Calculated properties

| formula | case | theory | remark | result |
|---|---|---|---|---|
| hydrolysis of the Zr–O bond in the ZrO2 cluster model ZrF3-OZr(OH)3 by H2O in aqueous solution | pure-water hydrolysis, 3 explicit water molecules added | PBE0-D3(BJ)/SMD//B3LYP-D4 | this method missed its lab check; includes the metal's uptake of water; the metal may hold too few waters; forms with a further bridge, which can be much lower, were left out | G_rel of the reactant complex (RC) at 25 °C, with the infinitely separated reactants set to zero -82.8 kJ mol⁻¹; Gibbs energy of the activated complex for zirconium–oxygen bond rupture minus that of the isolated reactants at 25 °C -38.3 kJ mol⁻¹ |
| the aqueous cleavage of the Si-N bond of Si(NH2)2(OH)-N(SiH3)2 (a cluster model of silicon nitride) by two HF | 3 further explicit waters, etchant at 1 mol/L, its parts already together, associative path | ωB97M-V/C-PCM//B3LYP-D4 | this method missed its lab check | G_rel of the reactant complex (RC) at 25 °C, with the infinitely separated reactants set to zero -1.7 kJ mol⁻¹; free energy of TS1 (Si–F formation with H transfer) relative to the isolated reactants at 25 °C 16.9 kJ mol⁻¹; Gibbs energy change from the separated reactants to the first intermediate (adduct) at 25 °C -27.2 kJ mol⁻¹; free energy of the second transition state (2 hydrogen transfers) with respect to the isolated reactants at 25 °C -9.8 kJ mol⁻¹; Gibbs free energy change from the separated reactants to the second intermediate, an adduct, at 25 °C -59.7 kJ mol⁻¹; free-energy change at 25 °C on going from the isolated reactants to the third transition state (formation of the Si-F bond) -37.1 kJ mol⁻¹ |
| the aqueous oxidation of the Si-Si bond of Si(NH2)3-SiH3 (a cluster model of silicon-rich nitride) by peracetic acid | 3 further explicit waters, etchant at 1 mol/L, multistep oxidation | PBE0-D3(BJ)/SMD//B3LYP-D4 | this method missed its lab check | G_rel of the reactant complex (RC) at 25 °C, with the infinitely separated reactants set to zero 6.2 kJ mol⁻¹; ΔG of TS1 for Si-O bond formation at 25 °C with respect to the separate reactants 34.3 kJ mol⁻¹; ΔG of the adduct intermediate with respect to the separate reactants at 25 °C -22.4 kJ mol⁻¹; Gibbs energy of the second transition state relative to the separated reactants, 2 Si-O bonds form, Si-Si breaks and O-O breaks, 25 °C -8.1 kJ mol⁻¹; ΔG of the product complex vs. separated reactants (25 °C) -581.2 kJ mol⁻¹ |
| oxidation of the Si–Si bond in the silicon cluster model Si(OH)3–Si(SiH3)3 by aqueous peracetic acid | 3 additional explicit water molecules, 1 M etchant, stepwise oxidation | ωB97M-V/SMD//B3LYP-D4 | this method missed its lab check | G_rel of the reactant complex (RC) at 25 °C, with the infinitely separated reactants set to zero 14.8 kJ mol⁻¹; free energy of TS1 (Si–O formation with H transfer) relative to the isolated reactants at 25 °C 68.5 kJ mol⁻¹; Gibbs energy change from the separated reactants to the first intermediate (adduct) at 25 °C 62.6 kJ mol⁻¹; Gibbs free energy change from the separated reactants to the second intermediate, an adduct, at 25 °C 44.6 kJ mol⁻¹; TS3 Gibbs energy relative to the separated reactants at 25 °C (Si-O formation, Si-Si rupture, O-O rupture, H transfer) 66.5 kJ mol⁻¹; ΔG of the product complex vs. separated reactants (25 °C) -504.1 kJ mol⁻¹ |
| Si-Si bond cleavage by aqueous HF in the SiF3-Si(SiH3)2GeH3 cluster model of SiGe | 3 additional explicit water molecules, 1 M etchant, associative mechanism | LC-ωPBE-D3(BJ)/SMD//B3LYP-D4 | this method missed its lab check | G_rel of the reactant complex (RC) at 25 °C, with the infinitely separated reactants set to zero 31.6 kJ mol⁻¹; Gibbs energy change from the separated reactants to the first intermediate (adduct) at 25 °C 6.8 kJ mol⁻¹; Gibbs energy of the Si–O bond-forming transition state (TS2) at 25 °C measured from the reactants at infinite separation 49.8 kJ mol⁻¹; Gibbs free energy change from the separated reactants to the second intermediate, an adduct, at 25 °C 34.2 kJ mol⁻¹; Gibbs energy of the third transition state relative to the separated reactants (Si-Si breaks and H transfer, 25 °C) 107.1 kJ/mol; ΔG of the product complex vs. separated reactants (25 °C) -76.5 kJ mol⁻¹ |
| reaction of the OH⁻ anion with Zr(OH)F2–OZr(OH)3 (model compound for ZrO2) that cleaves the Zr–O linkage in water | extra explicit H2O: 3, etchant: 1 mol/L, reaction type: hydrolysis | r2SCAN-D4/SMD//B3LYP-D4 | this method missed its lab check; includes the metal's uptake of water; the metal may hold too few waters; forms with a further bridge, which can be much lower, were left out | G_rel of the reactant complex (RC) at 25 °C, with the infinitely separated reactants set to zero -137.4 kJ mol⁻¹; Gibbs energy of the activated complex for zirconium–oxygen bond rupture minus that of the isolated reactants at 25 °C -83.5 kJ mol⁻¹; ΔG of the product complex vs. separated reactants (25 °C) -98.1 kJ mol⁻¹ |
| cleavage of the Hf–O bond of Hf(OSiH3)2(OH)–OSiH3, a molecular model of hafnium silicate, by HF together with H3O⁺ in water | 3 extra explicit H2O, [preassociated etchant] = 1 M, via initial coordination of the entering group to the metal | ωB97M-V/C-PCM//B3LYP-D4 | this method missed its lab check; includes the metal's uptake of water; the metal may hold too few waters; forms with a further bridge, which can be much lower, were left out | G_rel of the reactant complex (RC) at 25 °C, with the infinitely separated reactants set to zero -75.0 kJ mol⁻¹; free energy of TS1 (Hf–F formation with H transfer) relative to the isolated reactants at 25 °C -63.7 kJ mol⁻¹; ΔG for forming the first intermediate, with the bond unbroken and a new non-water ligand on the metal, from the separate reactants at 25 °C -91.4 kJ mol⁻¹; free energy of intermediate 2, with the bond unbroken and a new non-aqua ligand on the metal centre, relative to the isolated reactants at 25 °C -110.6 kJ mol⁻¹; Gibbs energy ΔG of the Hf–O bond-breaking transition state TS3 at 25 °C referenced to infinitely separated reactants -90.4 kJ mol⁻¹; ΔG of the product complex vs. separated reactants (25 °C) -112.4 kJ mol⁻¹ |
| Ge-Ge bond oxidation of GeH(OH)2-GeH3 (germanium cluster model) by H2O2 with HF in aqueous solution | 3 extra explicit H2O, preassociated etchant at 1 mol/L, multistep oxidation | r2SCAN-D4/SMD//B3LYP-D4 | this method missed its lab check | G_rel of the reactant complex (RC) at 25 °C, with the infinitely separated reactants set to zero 17.1 kJ mol⁻¹; free energy of TS1 (Ge–O formation with H transfer) relative to the isolated reactants at 25 °C 91.7 kJ mol⁻¹; Gibbs energy change from the separated reactants to the first intermediate (adduct) at 25 °C 36.9 kJ mol⁻¹; Gibbs energy of the Ge–F bond-forming transition state (TS2) at 25 °C measured from the reactants at infinite separation 77.5 kJ mol⁻¹; Gibbs free energy change from the separated reactants to the second intermediate, an adduct, at 25 °C 60.5 kJ mol⁻¹; Gibbs energy of the third transition state relative to the separated reactants (Ge-O forms, Ge-Ge breaks, O-O breaks and 2 H transfers, 25 °C) 65.7 kJ/mol |
| H3O⁺-mediated Ga–N bond hydrolysis in GaCl2(H2O)–NH2 (GaN cluster model) in aqueous solution | extra explicit H2O: 3, etchant: 1 mol/L, reaction type: hydrolysis | PBE0-D3(BJ)/SMD//B3LYP-D4 | this method missed its lab check; includes the metal's uptake of water; the metal may hold too few waters | G_rel of the reactant complex (RC) at 25 °C, with the infinitely separated reactants set to zero 21.8 kJ mol⁻¹ |
| cleavage of the Si(OH)2-O Si-O bond in ring Si(OH)2O(SiH2O)3 (SiO2 cluster model) by water with the help of NH3, in water | 3 additional explicit water molecules, 1 M etchant, associative mechanism | ωB97M-V/C-PCM//B3LYP-D4 | this method missed its lab check | G_rel of the reactant complex (RC) at 25 °C, with the infinitely separated reactants set to zero 20.6 kJ mol⁻¹; free energy of TS1 (Si–O formation with H transfer) relative to the isolated reactants at 25 °C 58.3 kJ mol⁻¹; ΔG of the adduct intermediate with respect to the separate reactants at 25 °C 44.7 kJ mol⁻¹; Gibbs free energy change ΔG on going from the separated reactants to the second TS (Si–O scission) at 25 °C 68.4 kJ mol⁻¹; ΔG of the product complex vs. separated reactants (25 °C) 19.8 kJ mol⁻¹ |
| H3O⁺-mediated Ta–O bond hydrolysis in TaO(OH)2–OTaO(OH)2 (Ta2O5 cluster model) in aqueous solution | extra explicit H2O: 4, etchant: 1 mol/L, reaction type: hydrolysis | ωB97M-V/C-PCM//B3LYP-D4 | this method missed its lab check; includes the metal's uptake of water; the metal may hold too few waters; forms with a further bridge, which can be much lower, were left out | G_rel of the reactant complex (RC) at 25 °C, with the infinitely separated reactants set to zero -168.9 kJ mol⁻¹; Gibbs energy of the activated complex for tantalum–oxygen bond rupture minus that of the isolated reactants at 25 °C -82.8 kJ mol⁻¹; ΔG of the product complex vs. separated reactants (25 °C) -124.9 kJ mol⁻¹ |
| cleavage of the Ge–O bond by H3PO4 in water for the Ge(OGeH3)2(OH)-OGeH3 cluster model of GeO2 | 3 additional explicit water molecules, 1 M etchant, associative mechanism | ωB97M-V/SMD//B3LYP-D4 | this method missed its lab check | G_rel of the reactant complex (RC) at 25 °C, with the infinitely separated reactants set to zero 4.7 kJ mol⁻¹; ΔG of TS1 for Ge-O bond formation at 25 °C with respect to the separate reactants 26.9 kJ mol⁻¹; Gibbs energy change from the separated reactants to the first intermediate (adduct) at 25 °C 21.5 kJ mol⁻¹; free energy of the second transition state (2 hydrogen transfers) with respect to the isolated reactants at 25 °C 40.4 kJ mol⁻¹; Gibbs free energy change from the separated reactants to the second intermediate, an adduct, at 25 °C 15.2 kJ mol⁻¹; Gibbs energy ΔG of the Ge–O bond-breaking transition state TS3 at 25 °C referenced to infinitely separated reactants 33.1 kJ mol⁻¹ |
| the aqueous cleavage of the Si-O bond of Si(OH)3-OAl(OH)2(H2O) (a cluster model of a silicate of Al) by HF with H3O⁺ | 3 further explicit waters, etchant at 1 mol/L, its parts already together, associative path | ωB97M-V/C-PCM//B3LYP-D4 | this method missed its lab check; includes the metal's uptake of water; the metal may hold too few waters; forms with a further bridge, which can be much lower, were left out | G_rel of the reactant complex (RC) at 25 °C, with the infinitely separated reactants set to zero -75.3 kJ mol⁻¹; ΔG of TS1 for Si-F bond formation at 25 °C with respect to the separate reactants -26.1 kJ mol⁻¹; Gibbs energy change from the separated reactants to the first intermediate (adduct) at 25 °C -34.7 kJ mol⁻¹; free energy of the second transition state (2 hydrogen transfers) with respect to the isolated reactants at 25 °C -18.2 kJ mol⁻¹; Gibbs free energy change from the separated reactants to the second intermediate, an adduct, at 25 °C -63.0 kJ mol⁻¹; Gibbs energy ΔG of the Si–O bond-breaking transition state TS3 at 25 °C referenced to infinitely separated reactants -27.8 kJ mol⁻¹ |
| aqueous cleavage of the Si-C bond of SiF3-C≡CH (a cluster model of a low-k film, as made or after a plasma) by OH⁻ | 3 additional explicit water molecules, 1 M etchant, associative mechanism | ωB97M-V/SMD//B3LYP-D4 | this method missed its lab check | G_rel of the reactant complex (RC) at 25 °C, with the infinitely separated reactants set to zero 28.1 kJ mol⁻¹; Gibbs energy change from the separated reactants to the first intermediate (adduct) at 25 °C -89.2 kJ mol⁻¹; Gibbs energy of the second transition state relative to the separated reactants (Si-C breaks, 25 °C) -5.1 kJ/mol; free energy of intermediate 2, with the bond cleaved and a new group on the centre, relative to the isolated reactants at 25 °C -16.4 kJ mol⁻¹; ΔG of the product complex vs. separated reactants (25 °C) -145.2 kJ mol⁻¹ |
| Hf–N bond breaking by HF2⁻(aq) in the HfF3-NH2 cluster model of an oxidized Hf nitride surface | plus 3 explicit H2O, etchant conc. 1 M, route beginning with attachment of the incoming group to the metal | ωB97M-V/C-PCM//B3LYP-D4 | this method missed its lab check; includes the metal's uptake of water; the metal may hold too few waters | G_rel of the reactant complex (RC) at 25 °C, with the infinitely separated reactants set to zero -191.4 kJ mol⁻¹; free energy of TS1 (Hf–F formation with H transfer) relative to the isolated reactants at 25 °C -162.1 kJ mol⁻¹; ΔG for forming the first intermediate, with the bond unbroken and a new non-water ligand on the metal, from the separate reactants at 25 °C -224.7 kJ mol⁻¹; Gibbs energy of the Hf–F bond-forming transition state (TS2) at 25 °C measured from the reactants at infinite separation -193.1 kJ mol⁻¹; free energy of intermediate 2, with the bond unbroken and a new non-aqua ligand on the metal centre, relative to the isolated reactants at 25 °C -260.2 kJ mol⁻¹; Gibbs energy ΔG of the Hf–N bond-breaking transition state TS3 at 25 °C referenced to infinitely separated reactants -221.1 kJ mol⁻¹ |
| Ge–Si bond oxidation in GeH2(SiH3)-SiH3 (SiGe cluster model) by aqueous Br2 | extra explicit H2O: 3, etchant: 1 mol/L, mechanism: one-step oxidation | PBE0-D3(BJ)/SMD//B3LYP-D4 | this method missed its lab check | G_rel of the reactant complex (RC) at 25 °C, with the infinitely separated reactants set to zero 30.5 kJ mol⁻¹; Gibbs free energy of the transition state (Ge–Br and Si–Br formation, Ge–Si and Br–Br cleavage) relative to the separated reactants at 25 °C 81.1 kJ mol⁻¹; ΔG of the product complex vs. separated reactants (25 °C) -242.7 kJ mol⁻¹ |
| the aqueous oxidation of the Si-Si bond of Si(SiH3)F2-SiH3 (a cluster model of silicon) by H2O2 | 1 further explicit water, etchant at 1 mol/L, multistep oxidation | DLPNO-CCSD(T)/CBS//B3LYP-D4 plus ωB97M-V/SMD solvation | this method missed its lab check | G_rel of the reactant complex (RC) at 25 °C, with the infinitely separated reactants set to zero 27.7 kJ mol⁻¹; ΔG of TS1 for Si-O bond formation at 25 °C with respect to the separate reactants 86.5 kJ mol⁻¹; Gibbs energy change from the separated reactants to the first intermediate (adduct) at 25 °C 80.2 kJ mol⁻¹; G(TS2) − G(separated reactants) for H transfer at 25 °C 111.4 kJ mol⁻¹; Gibbs free energy change from the separated reactants to the second intermediate, an adduct, at 25 °C 83.1 kJ mol⁻¹; ΔG of the product complex vs. separated reactants (25 °C) -537.6 kJ mol⁻¹ |
| cleavage of the Zn–S bond by H3PO4 in water for the Zn(OH)(H2O)2-SH cluster model of ZnS | plus 3 explicit H2O, etchant conc. 1 M, route beginning with attachment of the incoming group to the metal | LC-ωPBE-D3(BJ)/SMD//B3LYP-D4 | this method missed its lab check; includes the metal's uptake of water; the metal may hold too few waters | G_rel of the reactant complex (RC) at 25 °C, with the infinitely separated reactants set to zero -37.8 kJ mol⁻¹; ΔG of TS1 for Zn-O bond formation at 25 °C with respect to the separate reactants -20.9 kJ mol⁻¹; relative Gibbs energy ΔG of the intermediate (bond uncleaved, incoming non-water group bound to the metal, 25 °C, separated reactants as zero) -59.0 kJ mol⁻¹; Gibbs free energy change ΔG on going from the separated reactants to the second TS (Zn–S scission) at 25 °C -0.1 kJ mol⁻¹; ΔG of the product complex vs. separated reactants (25 °C) -9.6 kJ mol⁻¹ |
| the aqueous oxidation of the Al-As bond of AlCl2(H2O)-AsH2 (a cluster model of AlAs) by H2O2 | 3 further explicit waters, etchant at 1 mol/L, multistep oxidation | ωB97M-V/C-PCM//B3LYP-D4 | this method missed its lab check; includes the metal's uptake of water; the metal may hold too few waters | G_rel of the reactant complex (RC) at 25 °C, with the infinitely separated reactants set to zero -2.3 kJ mol⁻¹; G(TS1) − G(separated reactants) for H transfer at 25 °C 48.1 kJ mol⁻¹; free energy of the first intermediate with respect to the isolated reactants, bond intact and no new non-aqua group on the metal, 25 °C -67.6 kJ mol⁻¹; Gibbs energy of the Al–O bond-forming transition state (TS2) at 25 °C measured from the reactants at infinite separation -13.5 kJ mol⁻¹; free energy of intermediate 2, with the bond unbroken and a new non-aqua ligand on the metal centre, relative to the isolated reactants at 25 °C -51.6 kJ mol⁻¹; free energy at 25 °C of the third activated complex (2 hydrogen transfers) with the separated reactants taken as zero -22.7 kJ mol⁻¹ |
| the aqueous cleavage of the Ga-N bond of Ga(OH)F(H2O)-NHGa(OH)2(H2O) (a cluster model of GaN) by H2O2 (keeping its O-O bond) | 3 further explicit waters, etchant at 1 mol/L, a path on which the metal first binds the new group | PBE0-D3(BJ)/SMD//B3LYP-D4 | this method missed its lab check; includes the metal's uptake of water; the metal may hold too few waters; forms with a further bridge, which can be much lower, were left out | G_rel of the reactant complex (RC) at 25 °C, with the infinitely separated reactants set to zero -4.6 kJ mol⁻¹; free energy of TS1 (Ga–O formation with H transfer) relative to the isolated reactants at 25 °C 36.8 kJ mol⁻¹; relative Gibbs energy ΔG of the intermediate (bond uncleaved, incoming non-water group bound to the metal, 25 °C, separated reactants as zero) -3.9 kJ mol⁻¹; Gibbs free energy change ΔG on going from the separated reactants to the second TS (Ga–N scission) at 25 °C 70.4 kJ mol⁻¹; ΔG of the product complex vs. separated reactants (25 °C) -12.9 kJ mol⁻¹ |
| hydrolytic cleavage by H3O⁺(aq) of the Ge–O bond in GeH3-OH | 3 additional explicit water molecules, 1 M etchant, associative mechanism | PBE0-D3(BJ)/SMD//B3LYP-D4 | this method missed its lab check | G_rel of the reactant complex (RC) at 25 °C, with the infinitely separated reactants set to zero 17.0 kJ mol⁻¹; free energy of TS1 (Ge–O formation with H transfer) relative to the isolated reactants at 25 °C 29.4 kJ mol⁻¹; ΔG of the adduct intermediate with respect to the separate reactants at 25 °C 26.6 kJ mol⁻¹; Gibbs free energy ΔG at 25 °C of the second transition state, in which the Ge–O bond breaks and H is transferred, referenced to infinitely separated reactants 32.1 kJ mol⁻¹; ΔG of the product complex vs. separated reactants (25 °C) 17.3 kJ mol⁻¹ |
| H3O⁺-mediated Si–O bond hydrolysis in SiF3–OSiH3 (SiO2 cluster model) in aqueous solution | 4 additional explicit water molecules, 1 M etchant, associative mechanism | PBE0-D3(BJ)/SMD//B3LYP-D4 | this method missed its lab check; probably too high, as the hydronium must stay beside the bond | G_rel of the reactant complex (RC) at 25 °C, with the infinitely separated reactants set to zero 29.2 kJ mol⁻¹; ΔG of TS1 for Si-O bond formation at 25 °C with respect to the separate reactants 41.5 kJ mol⁻¹; Gibbs energy change from the separated reactants to the first intermediate (adduct) at 25 °C 35.8 kJ mol⁻¹; free energy of the second transition state (2 hydrogen transfers) with respect to the isolated reactants at 25 °C 53.9 kJ mol⁻¹; Gibbs free energy change from the separated reactants to the second intermediate, an adduct, at 25 °C 40.4 kJ mol⁻¹; Gibbs energy ΔG of the Si–O bond-breaking transition state TS3 at 25 °C referenced to infinitely separated reactants 51.2 kJ mol⁻¹ |
| the aqueous cleavage of the Ti-O bond of Ti(OSiH3)2(OH)-OSiH3 (a cluster model of a silicate of Ti) by H3PO4 | 3 further explicit waters, etchant at 1 mol/L, a path on which the metal first binds the new group | ωB97M-V/SMD//B3LYP-D4 | this method missed its lab check; includes the metal's uptake of water; the metal may hold too few waters; forms with a further bridge, which can be much lower, were left out | G_rel of the reactant complex (RC) at 25 °C, with the infinitely separated reactants set to zero -4.1 kJ mol⁻¹; ΔG of TS1 for Ti-O bond formation at 25 °C with respect to the separate reactants 30.6 kJ mol⁻¹; ΔG for forming the first intermediate, with the bond unbroken and a new non-water ligand on the metal, from the separate reactants at 25 °C -28.6 kJ mol⁻¹; free energy of intermediate 2, with the bond unbroken and a new non-aqua ligand on the metal centre, relative to the isolated reactants at 25 °C -8.0 kJ mol⁻¹; ΔG of the product complex vs. separated reactants (25 °C) -3.2 kJ mol⁻¹ |
| the aqueous cleavage of the Si-B bond of SiH2(OH)-BH3⁻ (a cluster model of boron-doped silicon) by OH⁻ with N(CH3)4⁺ | 3 further explicit waters, etchant at 1 mol/L, its parts already together, direct path with no adduct | LC-ωPBE-D3(BJ)/SMD//B3LYP-D4 | this method missed its lab check | G_rel of the reactant complex (RC) at 25 °C, with the infinitely separated reactants set to zero 11.3 kJ mol⁻¹; G(TS1) − G(separated reactants) for H transfer at 25 °C 140.5 kJ mol⁻¹; free energy of the intermediate before bond cleavage with respect to the isolated reactants at 25 °C 71.8 kJ mol⁻¹; Gibbs energy of the second transition state relative to the separated reactants (Si-O forms, Si-B breaks and 2 H transfers, 25 °C) 118.0 kJ/mol; ΔG of the product complex vs. separated reactants (25 °C) -97.7 kJ mol⁻¹ |